Computed values

Nb2O5 [C2/m] (+1.6% uniaxial strain along [100], other dimensions held) was studied in r²SCAN, where its mean distance to the nearest neighbour equals 1.855 Å, its shortest distance from O to its first shell of neighbours equals 1.814 Å and its longest distance from O to its first shell of neighbours equals 1.915 Å.
BeZn₃Te₄ [P4̄3m, No. 215] (+1.5% biaxial strain in the (111) plane, other dimensions held) was studied in r²SCAN, where its mean distance to the nearest neighbour equals 2.564 Å, its shortest distance from Zn to its first shell of neighbours equals 2.653 Å and its longest distance from Zn to its first shell of neighbours equals 2.668 Å.
Within GGA-PBEsol, MoAg₂Cu [I4/mmm, No. 139] (on the lattice of MoRh2Cu) is found to have a mean distance to the nearest neighbour of 2.646 Å and a mean distance from the Ag site to its 12 nearest neighbours of 2.667 Å.
elpasolite Cs₂AgBiBr₆ (+1.5% biaxial strain in the (001) plane, other dimensions held) was studied in HSE, where its mean distance to the nearest neighbour equals 3.099 Å, its shortest distance from Ag to its first shell of neighbours equals 2.842 Å and its longest distance from Ag to its first shell of neighbours equals 2.923 Å.
Within r²SCAN, Cu₃InC [Pm3̄m, No. 221] (on the lattice of Ni3InC) is found to have a mean distance to the nearest neighbour of 2.078 Å and a mean distance from the Cu site to its 2 nearest neighbours of 1.919 Å.
Ga2O3 [Pnnm] (on the lattice of Al2O3) was studied in r²SCAN, where its mean distance to the nearest neighbour equals 1.786 Å and its mean distance from the Ga site to its 4 nearest neighbours equals 1.835 Å.
In₂TeSSe [Cc, No. 9] was studied in r²SCAN, where its mean distance to the nearest neighbour equals 2.572 Å, its lattice constant a equals 11.07 Å, its lattice constant b equals 10.53 Å, its lattice constant c equals 7.812 Å, its β of the conventional cell equals 129.0 ° and its mean distance from the In site to its 4 nearest neighbours equals 2.648 Å.
Within r²SCAN, NbRuCu₂ [P4/mmm, No. 123] (on the lattice of NbRuIr2) is found to have a mean distance to the nearest neighbour of 2.744 Å and a mean distance from the Cu site to its 12 nearest neighbours of 2.750 Å.
W₃Ir₅ [Amm2, No. 38] (on the lattice of V3Ir5) was studied in r²SCAN, where its mean distance to the nearest neighbour equals 2.661 Å and its mean distance from the W site to its 12 nearest neighbours equals 2.689 Å.
Cd3SnS3Te [R3m] (on the lattice of Cd3ZnS3Te) was studied in HSE, where its mean distance to the nearest neighbour equals 2.582 Å and its mean distance from the Sn site to its 4 nearest neighbours equals 2.768 Å.
ScCuCoGa [F4̄3m, No. 216] (on the lattice of ScIrCoGa) was studied in r²SCAN, where its mean distance to the nearest neighbour equals 2.637 Å and its mean distance from the Cu site to its 8 nearest neighbours equals 2.637 Å.
Within r²SCAN, Lu₂O₂S [P6₃/mmc, No. 194] (on the lattice of Sc2O2S) is found to have a mean distance to the nearest neighbour of 2.235 Å and a mean distance from the Lu site to its 4 nearest neighbours of 2.143 Å.
Al₂BP₃ [I4̄m2, No. 119] (+2.25% shear strain between [001] and [110]) was studied in r²SCAN, where its mean distance to the nearest neighbour equals 2.199 Å, its shortest distance from Al to its first shell of neighbours equals 2.308 Å and its longest distance from Al to its first shell of neighbours equals 2.337 Å.
CsLaS₂ [R3̄m, No. 166] (on the lattice of CsErS2) was studied in GGA-PBEsol, where its mean distance to the nearest neighbour equals 2.935 Å and its mean distance from the La site to its 6 nearest neighbours equals 2.808 Å.
Within r²SCAN, Ca₂Rh₂Hg [Immm, No. 71] (on the lattice of Ca2Rh2Zn) is found to have a mean distance to the nearest neighbour of 2.690 Å and a mean distance from the Hg site to its 4 nearest neighbours of 2.601 Å.
Within r²SCAN, Cu₂SnSiS₄ [I4̄2m, No. 121] (on the lattice of Cu2CoSiS4) is found to have a mean distance to the nearest neighbour of 2.180 Å and a mean distance from the Sn site to its 4 nearest neighbours of 2.605 Å.